DFT results

## InAl5Sb6 (space group P3m1), Sn substituting for In, 1 in 4
SevenNet-l3i5 (machine-learned potential) results
substitution energy: 0.46 eV

## Al2GaTe3 (space group C2/m), cadmium-for-aluminum substitution (Cd_Al) (next to 1 Al and 3 Te), sublattice concentration 1/12
DFT (r2SCAN) results
remark: doubtful: it includes the strain energy of another functional's geometry
substitution energy: 0.76 eV

## A15 Mo3Ge (space group Pm-3n), Ti substituting for Mo, 1 in 24
DFT (r2SCAN) results
substitution energy: -1.20 eV

## W (space group Pm-3n), lead substitutional (Pb_W) (12-fold site), sublattice concentration 1/32
hybrid DFT (HSE06) results
substitution energy: 3.45 eV

## B3Ru7 (space group P63mc), platinum-for-ruthenium substitution (Pt_Ru) (site 1 of 3), sublattice concentration 1/28
r2SCAN+SOC results
remark: doubtful: it includes the strain energy of another functional's geometry
substitution energy: 0.25 eV

## AlO4W (space group Cmmm), potassium-for-tungsten substitution (K_W), sublattice concentration 1/4
DFT (LDA) results
remark: doubtful: it includes the strain energy of another functional's geometry
substitution energy: 5.20 eV

## HgS4Zn3 (space group Pm), arsenic-for-sulfur substitution (As_S) (site 3 of 4), sublattice concentration 1/16
DFT (r2SCAN) results
substitution energy: 2.68 eV

## B1 AsIn, nitrogen-for-arsenic substitution (N_As), sublattice concentration 1/16
PET-OMat-S (machine-learned potential) results
substitution energy: 1.35 eV

## InY4Zn3 (space group R-3m), mercury-for-indium substitution (Hg_In), sublattice concentration 1/4
BEEF-vdW results
remark: doubtful: it includes the strain energy of another functional's geometry
substitution energy: 0.29 eV

## GaAl3B2P6 (space group C2), As substituting for P (next to 2 Al and 2 B), 1 in 18
r2SCAN+D3(BJ) results
remark: doubtful: the cell isn't fully relaxed
substitution energy: 0.34 eV

## Y4Rh3Au (space group P4/mmm), Hf substituting for Y (13-fold site), 1 in 16
BEEF-vdW results
remark: doubtful: it includes the strain energy of another functional's geometry
substitution energy: 0.49 eV

## F6MgPb (space group R-3), indium-for-lead substitution (In_Pb), sublattice concentration 1/4
AM05 results
remark: doubtful: it includes the strain energy of another functional's geometry
substitution energy: 0.87 eV

## ZrAuGaSn (space group Pmmm), Tl substituting for Ga, 1 in 8
DFT (PBEsol) results
substitution energy: 0.92 eV

## NiTi2 (space group Fd-3m), arsenic-for-nickel substitution (As_Ni), sublattice concentration 1/8
hybrid DFT (HSE06) results
substitution energy: -0.87 eV

## C8Si5Ti3 (space group Pm), germanium-for-carbon substitution (Ge_C) (site 3 of 8), sublattice concentration 1/16
DFT (r2SCAN) results
substitution energy: 3.76 eV

## Mg5Pd4Sn (space group P4/mmm), aluminum-for-magnesium substitution (Al_Mg) (site 3 of 3), sublattice concentration 1/20
DFT (r2SCAN) results
substitution energy: 0.22 eV

## Co2NiB (space group C2), Cu substituting for Ni, 1 in 8
hybrid DFT (HSE06) results
remark: doubtful: it includes the strain energy of another functional's geometry
substitution energy: 0.71 eV

## Al2C4W3Zr3 (space group P-3m1), manganese-for-tungsten substitution (Mn_W) (6-fold site), sublattice concentration 1/12
DFT (PBEsol) results
remark: doubtful
substitution energy: 1.11 eV

## NiSc3Zn2 (space group C2/m), platinum-for-nickel substitution (Pt_Ni), sublattice concentration 1/4
hybrid DFT (HSE06) results
substitution energy: -2.07 eV

## As5In7Sb2 (space group Cm), sulfur-for-arsenic substitution (S_As) (site 1 of 5), sublattice concentration 1/15
MACE-MPA-0+D3(BJ) (machine-learned potential) results
substitution energy: -0.40 eV

## CaLaPd4Ge2 (space group P-6m2), Al substituting for Ge, 1 in 8
MACE-MPA-0 (machine-learned potential) results
substitution energy: -0.32 eV

## La5AuSn2 (space group Pbam), Ge substituting for Sn, 1 in 8
r2SCAN+SOC results
remark: doubtful: it includes the strain energy of another functional's geometry
substitution energy: 0.15 eV

## Co2O4Rb5 (space group P-1), iron-for-cobalt substitution (Fe_Co) (3-fold site), sublattice concentration 1/8
r2SCAN+rVV10 results
remark: doubtful: it includes the strain energy of another functional's geometry
substitution energy: -0.49 eV

## chalcopyrite AgGaSe2, indium-for-gallium substitution (In_Ga), sublattice concentration 1/8
DFT (r2SCAN) results
substitution energy: 0.08 eV